Simulation summary

crystal	symmetry	case	functional	remark	result
amorphous Ga-Zn mixed oxide with a molar Ga-to-Zn ratio of 1:1	-	Ga atom (bonded to 4 O at 1.81 to 1.88 Å) (the higher in coupling of 2 such), defect-free, quenched sample 7	HSE06 on r2SCAN geometries	such values missed their lab check; a learned potential made the glass	⁷¹Ga NMR quadrupolar coupling parameter C_Q 17.0 MHz
Sc-site Ta at the [001] symmetric tilt Σ5 (310) boundary in the L1₂ intermetallic Al₃Sc	-	one solute atom per 1.06 nm²	RPBE	not checked against measurements	E_seg at the most stable segregation site, relative to a substitutional site in bulk Al₃Sc (negative if bound) -0.44 eV
hydroxylated α-cristobalite SiO₂(101) (single silanols, 4.9 OH/nm²)	-	reaction O-As(NMe2)2* + H2O → O-As(NMe2)(OH)* + HNMe2 (co-reactant's ligand exchange; following O-H* + As(NMe2)3 → O-As(NMe2)2* + HNMe2; the grafted As is bonded to one O of the surface), 1.63 nm² cell	HSE06-D3(BJ)//r2SCAN+rVV10	r2SCAN+rVV10 missed its lab check on barriers	activation energy E_a measured from the adsorbed state 1.20 eV; ΔE‡ relative to separated reactants 0.44 eV; E(TS) − E(adsorbed products) 0.03 eV
amorphous In-Ga-Zn-O (In:Ga:Zn = 2:1:2)	-	O atom (bonded to 2 In and 1 Zn; 3.71 Å from the defect) at two interstitial H from a split H2 (charge 0; as one H on metal and a hydroxyl; the metals nearest to either H are Zn at 1.6 Å, In at 2.7 Å, In at 2.8 Å, Zn at 2.8 Å and In at 3.1 Å)	r²SCAN	such values missed their lab check; a learned potential made the glass; the sign means little, as η is near 1	oxygen-17 quadrupolar coupling C_Q 4.76 MHz; asymmetry parameter of the nuclear quadrupole interaction 0.98
F-terminated Si(100)-(2×1) (one F per dimer atom)	-	C atom (in C9H17N2Zr; bonded to H, 2 C and Zr; one of 5 alike) of reacted ZrCp(NMe2)3 (split into C9H17FN2Zr (with F from the slab, on F) and C2H6N (on Si)), coverage 0.85 per nm²	HSE06 ΔSCF on r2SCAN+rVV10 geometries	its lab check passed, but had no case like this; other products may be lower	BE(C 1s) relative to E_vac of the surface prior to adsorption (single-line experimental calibration) 290.28 eV
ordered Hf₀.₅Zr₀.₅O₂	Pc	Ta_Hf-Si_Hf, polar orthorhombic phase, Hf and Zr in alternate (001) planes, charge 0, spin 1/2, about C1 symmetry, nucleus: Si with 4 O at 1.64 to 1.69 Å, part of the defect, 4.16 Å from the atom with the most spin	HSE	this charge is never the stable one	Voronoi spin population of the atom 0.000 electrons
bare a-Al₂O₃	-	etch step *AlF + HF(g) → *AlF-F + H (on 1 O) (HF splitting its H-F bond; once the site has reacted with 1 HF), at a site with one Al that starts bonded to F at 1.66, O at 1.71, O at 1.79 and O at 1.83 Å, 1.11 nm² cell	transition-state theory on r2SCAN+rVV10	not checked against measurements; one patch of a glass that a learned potential made	base-10 logarithm of the first-order rate constant in s⁻¹ for reaction of the adsorbed reactant at 25 °C 7.7; base-10 logarithm of the first-order rate constant in s⁻¹ for reaction of the adsorbed reactant at 250 °C 9.9; base-10 logarithm of the first-order rate constant in s⁻¹ for reaction of the adsorbed reactant at 600 °C 11.1
Mo-doped ZnO (P63mc, 1.39% of Zn sites substituted, 5.9×10²⁰ cm⁻³)	-	periodic array of neutral dopants, at the undoped r2SCAN lattice, site symmetry 3m	r²SCAN	not checked against measurements	Δ_SOC(E_F − E_C) for the undoped host with rigid bands at the same electron concentration n 0.001 eV
the transition state of the gas-phase protolysis RuCp2 + HBr → RuCpBr + CpH	-	singlet path	ωB97X-D3(BJ)	-	length of the forming H–C bond 1.15 Å; Mayer bond order of the forming H-C bond 0.76
Mo₃Al	Pm-3n	phosphorus trapped by the aluminum vacancy, P next to 12 Mo, including the vacancy's formation, P taken from P2 gas, removed Al referred to the pure element	r2SCAN+rVV10 on rescaled r2SCAN geometries	not checked against measurements	solution energy E_sol excluding zero-point energy -1.02 eV; ΔE_sol (with r2SCAN ZPE correction) -1.00 eV
amorphous In-Zn oxide (In:Zn = 2:1)	-	O atom (bonded to 3 In; 1.61 Å from the defect) at interstitial H (charge +1; as a hydroxyl; nearest metals In at 2.6 Å, In at 2.7 Å, In at 2.8 Å, In at 2.9 Å and In at 3.0 Å)	LAK on r2SCAN geometries	such values missed their lab check; a learned potential made the glass	oxygen-17 quadrupolar coupling C_Q -4.35 MHz
anosovite-type tritantalum pentanitride	-	Cd_Ta, on the 8f site with 6 N neighbours at a mean 2.09 Å	r2SCAN with HSE06 band edges	such peaks were too low in GaN	luminescence peak if a centre of charge +2 captures a hole radiatively 0.69 eV